Formula	Symmetry	System	Functional	Result
monoclinic ZnMgCl₄	C2/m	isolated sheet, 1 layer thick	LDA	conduction band minimum below the vacuum level 3.76 eV
trigonal ZrTe₂	P3̄m1	isolated sheet, 2-layer-thick film	PBE+D3(BJ)	cleaving energy 0.60 J m⁻²